Simulation summary

* tetragonal Cd$_{4}$SSe$_{2}$Te (I-42m, No. 121): PBEsol Debye temperature Θ$_{D}$ from the average sound velocity 182.8 K
* tetragonal Nb-Sn compound Nb$_{2}$Sn (I4/mmm, No. 139): PBEsol Debye temperature Θ$_{D}$ from the average sound velocity 385.3 K
* BaSrPb2S4 (P2/m), on the lattice of BaSrPb2Se4: PBEsol Debye temperature Θ$_{D}$ from the average sound velocity 225.6 K
* orthorhombic Hf$_{3}$PN (Cmcm, No. 63): PBEsol Debye temperature Θ$_{D}$ from the average sound velocity 406.1 K
* tetragonal Cr-Pd compound CrPd (P4/mmm, No. 123): PET-OMat-S (machine-learned potential) Debye temperature Θ$_{D}$ from the average sound velocity 444.3 K
* cubic CoPTe (P2$_{1}$3, No. 198): r²SCAN Debye temperature Θ$_{D}$ from the average sound velocity 488.2 K
* trigonal Ag-Au-Ni-In compound AgAuNiIn (P3m1, No. 156): PBEsol Debye temperature Θ$_{D}$ from the average sound velocity 204.9 K
* orthorhombic Ta-W-Ir compound TaW$_{3}$Ir$_{2}$ (Cmmm, No. 65): PBEsol (remark: doubtful: it relaxed to a cell whose proportions differ from the given one's by over 8%) Debye temperature Θ$_{D}$ from the average sound velocity 280.5 K
* orthorhombic Ti-Mo compound TiMo$_{6}$ (Fmmm, No. 69): PBEsol Debye temperature Θ$_{D}$ from the average sound velocity 442.6 K
* orthorhombic W-Ni compound WNi$_{3}$ (Pmmn, No. 59): r²SCAN Debye temperature Θ$_{D}$ from the average sound velocity 422.7 K
* tetragonal Ir-Pt compound IrPt (I4$_{1}$/amd, No. 141): r²SCAN Debye temperature Θ$_{D}$ from the average sound velocity 349.3 K
* Y2PtZn (P4/mmm): PBEsol Debye temperature Θ$_{D}$ from the average sound velocity 256.9 K
* Be2Si2P3Sb (C2), on the lattice of Be2Si2P3As: r²SCAN Debye temperature Θ$_{D}$ from the average sound velocity 579.8 K
* trigonal PbSbAsO$_{6}$ (P312, No. 149): r²SCAN Debye temperature Θ$_{D}$ from the average sound velocity 392.6 K
* SrCaMgH6 (P3m1): PBEsol Debye temperature Θ$_{D}$ from the average sound velocity 580.9 K
* NbZr2C2 (Immm): PBEsol Debye temperature Θ$_{D}$ from the average sound velocity 531.3 K
* tetragonal bismuth tantalum oxide (BiTaO$_{4}$) (I4$_{1}$/amd, No. 141): PBEsol Debye temperature Θ$_{D}$ from the average sound velocity 277.1 K
* Ga2Si2Se7 (C2/m): r²SCAN Debye temperature Θ$_{D}$ from the average sound velocity 239.7 K
* CSi4 (Imm2): PET-OMAD-S (machine-learned potential) Debye temperature Θ$_{D}$ from the average sound velocity 656.0 K
* orthorhombic Hg$_{3}$BeS$_{2}$Se$_{2}$ (Cmm2, No. 35): r²SCAN Debye temperature Θ$_{D}$ from the average sound velocity 195.6 K
* Ca2Pt2Hg (Immm): PBEsol Debye temperature Θ$_{D}$ from the average sound velocity 206.3 K
* tetragonal Ga-Cu-Ag compound GaCu$_{2}$Ag (P4/mmm, No. 123): PBEsol Debye temperature Θ$_{D}$ from the average sound velocity 242.8 K
* rhombohedral ScAsO$_{3}$ (R3m, No. 160): LDA Debye temperature Θ$_{D}$ from the average sound velocity 399.6 K
* orthorhombic Ta-Pb compound Ta$_{5}$Pb (Cmmm, No. 65): HSE06 Debye temperature Θ$_{D}$ from the average sound velocity 272.2 K